Formula	Space group	Case	Theory	Remark	Result
ReMo2TiS8	P-6m2, No. 187	[11-20]–[1-100] shear strain: +1.5%	rev-vdW-DF2	-	mean distance to the nearest neighbour 2.408 Å; shortest distance from Re to its first shell of neighbours 2.389 Å; longest distance from Re to its first shell of neighbours 2.394 Å
SrBaF4	P4/mmm, No. 123	-	PET-MAD-S 1.6 (machine-learned potential)	without LO-TO splitting	highest zone-center phonon 339 cm⁻¹
SiGe5C2	P3m1, No. 156	-	r2SCAN	doubtful: it includes the strain energy of another functional's geometry	formation energy 1.02 eV per atom
GaTlMg2	F-43m, No. 216	-	PBEsol+D3(BJ)-ATM	-	volume 21.2 Å³ per atom